stannite CZTS, under biaxial strain of +0.75% in the (110) plane
functional: DFT-PBEsol
out-of-plane strain ε⊥ for the (110) orientation: -0.604 %

L10 IrMn (P4/mmm), under biaxial strain of +2.4% in the (110) plane
functional: DFT-PBE
out-of-plane strain ε⊥ for the (110) orientation: -1.685 %

alpha-tungsten trioxide (P4/nmm), under biaxial strain of -3% in the (110) plane
functional: DFT-PBE
out-of-plane strain ε⊥ for the (110) orientation: 0.471 %

NaMnAs (P4/nmm), under biaxial strain of -1.2% in the (110) plane
functional: DFT-PBEsol
out-of-plane strain ε⊥ for the (110) orientation: 0.585 %

IrCu₂ (I4/mmm), under biaxial strain of -1.5% in the (110) plane
functional: DFT-PBEsol
remark: doubtful
out-of-plane strain ε⊥ for the (110) orientation: 1.719 %

β-tin, under biaxial strain of +1% in the (110) plane
functional: DFT-PBEsol
out-of-plane strain ε⊥ for the (110) orientation: -0.759 %

Ba₂ZrTiO₆ (P4/mmm), under biaxial strain of -3% in the (110) plane
functional: DFT-PBE
out-of-plane strain ε⊥ for the (110) orientation: 2.099 %

Ba2TiSnO6 (P4/mmm), -1% biaxial strain in the (110) plane
functional: DFT-r2SCAN
out-of-plane strain ε⊥ for the (110) orientation: 0.706 %

C11b molybdenum disilicide, under biaxial strain of -1.5% in the (110) plane
functional: DFT-PBE
out-of-plane strain ε⊥ for the (110) orientation: 0.529 %

Sr₂MnCoO₆ (P4/mmm), under biaxial strain of -1.5% in the (110) plane
functional: DFT-PBE
out-of-plane strain ε⊥ for the (110) orientation: 0.975 %

AgIn (P4/mmm), +3% biaxial strain in the (110) plane
functional: DFT-r2SCAN
out-of-plane strain ε⊥ for the (110) orientation: -3.458 %

CaCoNiAs2 (I-4m2), -1% biaxial strain in the (110) plane
functional: DFT-PBEsol
out-of-plane strain ε⊥ for the (110) orientation: 1.403 %

Co₃Cu (I4/mmm), under biaxial strain of -1.6% in the (110) plane
functional: DFT-PBEsol
out-of-plane strain ε⊥ for the (110) orientation: 1.459 %

CdZnTe₂ (P4̄m2), under biaxial strain of +2.4% in the (110) plane
functional: DFT-PBEsol
out-of-plane strain ε⊥ for the (110) orientation: -3.073 %

Zn2STe (P-4m2), -1.5% biaxial strain in the (110) plane
functional: DFT-PBE
out-of-plane strain ε⊥ for the (110) orientation: 1.621 %

Na3CuO3 (P42/mnm), -1.5% biaxial strain in the (110) plane
functional: DFT-PBEsol
out-of-plane strain ε⊥ for the (110) orientation: 0.868 %

Ge₂Si (I4̄m2), under biaxial strain of +2% in the (110) plane
functional: DFT-r2SCAN
out-of-plane strain ε⊥ for the (110) orientation: -1.403 %

Pb2HfNbO6 (P4/mmm), +2.4% biaxial strain in the (110) plane
functional: DFT-PBEsol
out-of-plane strain ε⊥ for the (110) orientation: -2.370 %

HfGeSi2O8 (I-4m2), -1% biaxial strain in the (110) plane
functional: DFT-PBEsol
out-of-plane strain ε⊥ for the (110) orientation: 1.151 %

Ca₂MgPbGe₂ (P4̄m2), under biaxial strain of -2.4% in the (110) plane
functional: DFT-PBE
out-of-plane strain ε⊥ for the (110) orientation: 1.339 %

In4SbAs2P (P-42m), -1% biaxial strain in the (110) plane
functional: DFT-PBEsol
out-of-plane strain ε⊥ for the (110) orientation: 0.768 %

HfO2 (P42/nmc), -1% biaxial strain in the (110) plane
functional: DFT-PBEsol
out-of-plane strain ε⊥ for the (110) orientation: 0.402 %

Li2La2Ti3O10 (I4/mmm), -2% biaxial strain in the (110) plane
functional: DFT-PBEsol
out-of-plane strain ε⊥ for the (110) orientation: 1.310 %

BaSrHf₂O₆ (I4̄2m), under biaxial strain of +1% in the (110) plane
functional: DFT-PBE
out-of-plane strain ε⊥ for the (110) orientation: -0.518 %